| Crystal | Space group | System | Method | Result |
|---|---|---|---|---|
| A15 Nb3Si | - | Cd_Nb, substitution level 1/24 | DFT (PBEsol) | density of states within about 0.4 eV of the Fermi level 0.852 states/eV per atom |
| AsSe2 | - | neutral Se vacancy (next to 1 As) in a sheet, 30-atom cell | r2SCAN meta-GGA | height between the outermost atoms 3.413 Å; largest shift of a host atom 0.633 Å |
| cubic Ta4SiSe8 | F-43m, No. 216 | As_Si, substitution level 1/4 | r2SCAN meta-GGA | density of states within about 0.4 eV of the Fermi level 0.515 states/eV per atom |
| tetragonal GaCo8 | I4/mmm, No. 139 | (001) face, film thickness 7.0 Å | r2SCAN meta-GGA | work function 4.38 eV |
| orthorhombic Sr3NaSb2H | Immm, No. 71 | (100) face, film thickness 9.4 Å | r2SCAN meta-GGA | calculated band gap 0.40 eV |
| Sc3InCr2O12 | Amm2 | - | evGW0@PBEsol | median energy of the optical transitions 8.635 eV |
| orthorhombic Cu2MgSiTe2S2 | Pmn2_1, No. 31 | - | r2SCAN meta-GGA | energy of formation -0.55 eV/atom |
| tetragonal NiRu2Mo | P4/mmm, No. 123 | Au_Ru, substitution level 1/16 | PET-OMat-S (machine-learned potential) | substitution energy 0.66 eV |
| rhombohedral Al3WHf2 | R-3m, No. 166 | - | HSE06 hybrid DFT | density of states within about 0.4 eV of the Fermi level 0.446 states/eV per atom; shear modulus (Hill average) 105.3 GPa; Young's modulus (Hill average) 257.3 GPa; elastic constant C11 277.6 GPa; elastic constant C12 83.11 GPa; elastic constant C13 93.87 GPa |
| orthorhombic Ni4Pt3Co2Fe3 | Pmm2, No. 25 | Pd_Ni (next to 4 Fe, 2 Ni and 6 Pt), substitution level 1/16 | r2SCAN meta-GGA | substitution energy 0.18 eV |
| tetragonal Cu4Ag | I4/mmm, No. 139 | - | r2SCAN meta-GGA | lattice constant a 2.678 Å; lattice constant c 17.64 Å; density 9.503 g/cm³; mean distance to the nearest neighbour 2.531 Å; shortest distance between two atoms 2.493 Å |
| rhombohedral Al2Mo4WTa | R-3m, No. 166 | (11-20) face, film thickness 4.4 Å | DFT (PBEsol) | surface energy 2.43 J/m2 |